Calculations on Sb substituting for Pb (site 3 of 3) in MgPb3O4 (space group P4mm) (1 in 12) with rev-vdW-DF2 (remark: doubtful) yield a c lattice constant of 9.006 Å. Calculations on the monoclinic CoRuGeSi (001) surface (space group P21, #4) (4.7 Å film) with PBEsol yield a surface energy of 2.05 J/m^2. With MACE-MPA-0 (machine-learned potential), we obtain for rhombohedral ordered In0.5Al1.5O3 (space group R3, #146) a bulk modulus B0 of 202 GPa. Calculations on I on the Se site (site 3 of 3) in trigonal ordered PtS0.5Se1.5 (space group P3m1, #156) (16.7% I) with LDA yield a mean density of states in a window of roughly ±0.4 eV centred on EF of 0.360 states/eV per atom. With LDA, we obtain for a free-standing 2D crystal of monoclinic ordered W0.25Mo0.75O3 (space group Cm, #8) (1 layer) a calculated Eg of 0.97 eV. With LDA, we obtain for monoclinic NiTe2 (space group C2/m, #12) (under -0.75% of biaxial strain in the (10-10) plane) a mean density of states in a window of roughly ±0.4 eV centred on EF of 0.528 states/eV per atom. With HSE06, we obtain for a neutral Se vacancy (site 3 of 4) in Bi3TeSe2 (space group P3m1) (36-atom cell) a calculated maximum gap around the Fermi energy of 0.248 eV and a calculated occupied-unoccupied gap of 0.248 eV. Calculations on tetragonal Sr4Sb4BiP3 (space group I4mm, #107) with MACE-MPA-0 (machine-learned potential) yield an atomic volume of 31.4 Å³ per atom. With PBEsol, we obtain for cubic AlP an atomic volume of 20.5 Å³ per atom. With vdW-DF, we obtain for W substituting for Zr in HfZrCN (space group P3m1) (11.1% W) a mean density of states in a window of roughly ±0.4 eV centred on EF of 0.306 states/eV per atom. With SevenNet-l3i5 (machine-learned potential), we obtain for the orthorhombic NbTi2CN2 (001) surface (space group Immm, #71) (13.7 Å film) a surface energy of 2.09 J/m^2. With r2SCAN, we obtain for a neutral Br-on-Cl antisite in a sheet of Ti2N2ClBr (24-atom cell) (remark: doubtful) an IP of 6.53 eV.